DFT results

InGaZnO4 quenched into the amorphous state at 3 K ps⁻¹, O atom (bonded to 1 Ga and 3 Zn at 1.95 to 2.18 Å), pristine structure from quench run 2
functional: r²SCAN
remark: such values missed their lab check; a learned potential made the glass
quadrupole coupling C_Q of ¹⁷O: -2.87 MHz
field-gradient asymmetry η: 0.61